{"compound": "orthorhombic InPd6Mn", "space_group": "Cmmm", "method": "MACE-MPA-0 (machine-learned potential)", "bulk modulus [GPa]": 137}
{"compound": "tetragonal IrPtBaSi2", "space_group": "I-4m2", "method": "MACE-MPA-0 (machine-learned potential)", "remark": "doubtful: it relaxed to a cell whose proportions differ from the given one's by over 8%", "bulk modulus [GPa]": 64}